DFT results

We ran r²SCAN on the (111) surface of CdSe in F-43m (21.2 Å slab, with a stepped cut in a cell of 8.67 × 8.67 Å at 60°, on one of the slab's two faces, for the Cd atom 1.68 Å below the outermost atom) (remark: may depend on the slab's thickness) and found that its partial charge from Bader analysis is 0.87 e and its d_min(Cd-Se) is 2.685 angstrom.

When the (100) surface plane of boron phosphide in No. 216 (18.1 Å slab, cut between atomic planes 1.13 Å apart, with P outermost on one side and B on the other, reconstructed in a cell of 3.21 × 6.41 Å, on the side cut with P outermost, for the outermost P atom) is calculated with r²SCAN (remark: may depend on the slab's thickness), the partial charge from Bader analysis is -0.30 e and the d_min(P-B) is 1.959 angstrom.

When the (100) surface plane of cadmium telluride in No. 216 (Cd atom 1.76 Å beneath the outermost atom of a slab with a stepped cut, thickness 19.7 Å, in-plane cell 6.55 Å × 6.55 Å) is calculated with r²SCAN (remark: the clean faces are a reconstruction, which may need heat to form; may depend on the slab's thickness), the partial charge from Bader analysis is 0.57 e and the d_min(Cd-Te) is 2.852 angstrom.

When the (10-10) surface plane of titanium diboride in No. 191 (AlB2-type, stepped cut, slab 15.7 Å, a × b = 3.02 × 6.45 Å, Ti 2.46 Å deeper than the outermost atom) is calculated with r²SCAN (remark: r2SCAN probably overstates the clean faces' magnetism), the partial charge from Bader analysis is 1.54 e and the d_min(Ti-B) is 2.376 angstrom.

When the (100) surface of TiSi in Pnma (FeB-type structure, axes b < c < a, 19.5 Å slab, with a stepped cut in a cell of 4.99 × 7.26 Å, on one of the slab's two faces, for the outermost Ti atom) is calculated with r²SCAN (remark: r2SCAN probably overstates the clean faces' magnetism), the partial charge from Bader analysis is 1.08 e, the d_min(Ti-Si) is 2.523 angstrom and the local magnetic moment is 0.69 Bohr magnetons.

We ran r²SCAN on the (210) surface plane of titanium carbide in No. 225 (Ti atom 1.03 Å beneath the outermost atom on one side of a slab with a stepped cut, thickness 15.5 Å, in-plane cell 4.33 Å × 9.68 Å) (remark: may depend on the slab's thickness) and found that its partial charge from Bader analysis is 1.75 e and its d_min(Ti-C) is 2.066 angstrom.

When the (10-10) surface plane of molybdenum monocarbide in No. 187 (WC-type, stepped cut, slab 17.7 Å, a × b = 5.64 × 5.82 Å, one face, C 1.46 Å deeper than the outermost atom) is calculated with r²SCAN, the partial charge from Bader analysis is -1.40 e and the d_min(C-Mo) is 2.163 angstrom.

We ran r²SCAN on the (210) surface plane of strontium oxide in No. 225 (Sr atom 2.13 Å beneath the outermost atom of a slab with a stepped cut, thickness 16.2 Å, in-plane cell 5.16 Å × 11.54 Å) (remark: may depend on the slab's thickness) and found that its partial charge from Bader analysis is 1.52 e and its d_min(Sr-O) is 2.389 angstrom.

When the (210) surface plane of magnesium oxide in No. 225 (15.9 Å thick slab, stepped cut, 4.20 × 9.38 Å surface cell, topmost O atom) is calculated with r²SCAN, the partial charge from Bader analysis is -1.67 e and the d_min(O-Mg) is 2.033 angstrom.

When the (111) surface plane of aluminum phosphide in No. 216 (outermost Al atom on one side of a stepped slab, thickness 19.0 Å, in-plane cell 7.74 Å × 7.74 Å, cell angle 60°) is calculated with r²SCAN (remark: may depend on the slab's thickness), the partial charge from Bader analysis is 1.92 e and the d_min(Al-P) is 2.307 angstrom.